- GeS2 (P42/nmc), sheet, 4 layers: PBE+D3(BJ) ionization potential 5.6 eV
- Ge₆SnC (Cm, monoclinic): SevenNet-l3i5 (machine-learned potential) volume 22 Å³ per atom
- Ir₃Pd (Pm3̄m, cubic): PBE density 19.34 g/cm³, mean distance to the nearest neighbour 2.748 Å, lattice constant a 3.886 Å, mean distance from Pd to its 12 nearest neighbours 2.748 Å, mean distance from Ir to its 12 nearest neighbours 2.748 Å
- GaAl₅N₆ (P31m, trigonal), As incorporated on the N sublattice (site 1 of 3), 1 out of 18: PBE lattice constant a 5.521 Å, lattice constant c 5.148 Å, mean distance from the doped site to its 4 nearest neighbours 2.270 Å, change in volume per atom 4.771 %
- CdZnSe₂ (R3m, rhombohedral), (112̄0) surface plane, 4.1 Å thick layer: r²SCAN electron affinity 3.5 eV
- Cd8S4Te3Se (P3m1): r2SCANh computed widest gap near the Fermi level 1.114 eV, computed gap between filled and empty levels 1.114 eV
- Ni₃Sn₂Sb₂ (C2/m, monoclinic), (001) surface plane, 15.5 Å thick layer: PBE mean distance to the nearest neighbour 2.570 Å, distance between the film's outermost nuclei 13.63 Å, shortest distance between two atoms 2.448 Å
- BaSi₆N₈ (Imm2, orthorhombic): HSE06@PBE computed widest gap near the Fermi level 4.586 eV, computed gap between filled and empty levels 4.586 eV
- NbWTe4 (Pmn21), sheet, 2 layers: LDA density of states within about 0.2 eV of the Fermi level 0.401 states/eV per atom
- Ca2Y2CAs2 (P-6m2), (11-20) surface, 8.3 Å film: PBEsol mean distance to the nearest neighbour 2.562 Å, distance between the film's outermost nuclei 6.617 Å, shortest distance between two atoms 2.243 Å
- PtAuIn4 (R-3m), (11-20) surface, 9.3 Å film: r²SCAN (remark: doubtful) density of states within about 0.2 eV of the Fermi level 0.485 states/eV per atom
- Mg₂Cd₄ZnHgTe₈ (Imm2, orthorhombic), neutral antisite Zn on the Mg sublattice (site 1 of 2), cell size N_atoms = 32: HSE06@PBE computed widest gap near the Fermi level 1.312 eV, computed gap between filled and empty levels 1.312 eV
- 2H-SiC, (101̄0) surface plane, 10.7 Å thick hydrogen-passivated film: HSE06@PBE ionization potential 5.6 eV
- LiVO₂ (P4/mmm, tetragonal), Mg incorporated on the Li sublattice, 1 out of 8: PBEsol density of states within about 0.4 eV of the Fermi level 0.521 states/eV per atom, net spin moment of the cell 0.000 μB, largest spin moment on one atom 1.132 μB
- Cd3Se2Te (P3m1), (11-20) surface, 4.5 Å film: LDA ionization potential 5.8 eV
- Li₅Al₄ (C2/m, monoclinic), Pb incorporated on the Al sublattice (next to 3 Al and 11 Li), 1 out of 32: PBE substitution energy 0.1 eV
- rutile MoO₂, neutral missing Mo atom, cell size N_atoms = 24: revPBE (remark: doubtful) density of states within about 0.4 eV of the Fermi level 0.473 states/eV per atom, spin polarisation near the Fermi level 23.24 %, net spin moment of the cell 7.638 μB, largest spin moment on one atom 1.598 μB
- WMoSi₄ (Cmme, orthorhombic): PET-MAD-S 1.6 (machine-learned potential) (remark: without LO-TO splitting) top optical phonon 440 cm⁻¹
- β-Si₃N₄, Ga incorporated on the Si sublattice, 1 out of 12: PBE0 computed gap between filled and empty levels 0.000 eV
- Sc₂PtZn, (110)-oriented film, ≈9 Å thick, Sc → Ta substitution at the outermost Sc sites: PBEsol mean distance to the nearest neighbour 2.619 Å, height between the outermost atoms 7.784 Å, distance from a replaced site to the nearest atom of the rest of the film 2.489 Å
- SrGaSiH (P3m1, trigonal): revPBE computed band gap 0.6 eV
- AlCu (P6̄m2, hexagonal): PBEsol (remark: doubtful) density of states within about 0.4 eV of the Fermi level 0.234 states/eV per atom
- Ge₄SOSeTe (Pm, monoclinic): rVV10 (remark: doubtful: the cell and its end members may not have kept one structure) energy of mixing from Ge4S2SeTe and Ge4O2SeTe in the Pm structure 30.36 meV/atom
- SnSi3Ge4 (P-43m), neutral Sn vacancy, 32-atom cell, from the pure elements: PET-MAD-S 1.6 (machine-learned potential) defect formation energy 2.8 eV